Computed values

InBiO4 (space group #65); DFT-PBEsol; computed widest gap near the Fermi level 1.192 eV
half-Heusler NbIrGe; hybrid DFT (HSE06); computed widest gap near the Fermi level 1.304 eV; computed gap between filled and empty levels 1.304 eV
phenacite-type Ge3N4; hybrid DFT (HSE06); computed widest gap near the Fermi level 3.728 eV; computed gap between filled and empty levels 3.728 eV
Hf2TiS2Se4, substitutional Bi impurity at the S site in a sheet, substituted fraction x = 1/6; hybrid DFT (HSE06) (remark: doubtful); computed widest gap near the Fermi level 0.345 eV; computed gap between filled and empty levels 0.000 eV